DFT results

Task: estimate the DFT (r2SCAN) result for Sr$_{2}$MgPaS$_{5}$ (strontium magnesium protactinium sulfide) (Cmc2$_{1}$).
Answer: average electron effective mass 1.30 m0

Task: estimate the DFT (r2SCAN) result for CaLaZn4 (F-43m).
Answer: bare conduction-electron plasma energy E$_{p}$ 4.28 eV, lowest plasmon energy 11.71 eV, −ε$_{1}$/ε$_{2}$ at 633 nm 0.58, solar absorptivity of the opaque material 29 %, visible light transmittance of a 10 nm film 25 % and avg. Im ε$_{inter}$ for λ from 800 to 2500 nm 56

Task: estimate the DFT (r2SCAN) result for SrZnP$_{14}$ (strontium zinc phosphide) (Pnma).
Answer: heat of formation -0.28 eV/atom

Q: What does DFT (r2SCAN) give for intermetallic ScAu$_{2}$Zn$_{2}$Ga$_{2}$ (R$\bar{3}$m)?
A: The volume is 17.3 Å³/atom.

Q: What does r2SCAN shifted to the HSE06 gap give for TlH$_{2}$PO$_{3}$Se (Cm)?
A: The static refractive index n(0) is 2.02, the optical permittivity ε$_{opt}$ is 4.07, the n at 589 nm is 2.10, the long-wavelength birefringence is 0.145, the birefringence Δn at 589 nm is 0.175 and the Abbe number (ν$_{d}$) is 17.

Task: estimate the DFT (r2SCAN) result for P$_{4}$O$_{6}$S (P2$_{1}$/c).
Answer: r2SCAN band gap without spin-orbit coupling 3.73 eV

Q: What does DFT (r2SCAN) give for Ni$_{6}$GeSe$_{2}$ (I4mm)?
A: The mean Bader charge on nickel atoms is 0.11 e, the mean Bader charge on germanium atoms is 0.21 e and the mean Bader charge on selenium atoms is -0.43 e.

Task: estimate the DFT (r2SCAN) result for MoRh4Pt4 (P1).
Answer: bare conduction-electron plasma energy E$_{p}$ 4.02 eV, smallest principal value of unscreened ħω_p 3.62 eV, −ε$_{1}$/ε$_{2}$ at 633 nm 0.70, solar absorptivity of the opaque material 22 %, visible light transmittance of a 10 nm film 10 % and hyperbolic bandwidth 0.00 eV